HSE06 (relaxed in HSE06) gives missing oxygen atom in amorphous In-Ga-Zn oxide with In, Ga and Zn in the atomic ratio 2:1:2 (161-atom sample no. 4, Fermi level at the conduction band minimum, against ½O2) (remark: a learned potential made the glass; not checked against measurements; corrected for the glass's own relaxation) a site-minimum formation energy, charge +2 of 1.78 eV. RPBE gives a single Ru adatom at an A step (with a square microfacet) of Rh(111) (remark: functionals disagree on its spin) a total-energy difference, adatom at the base of the step minus adatom on the terrace of -1.063 eV.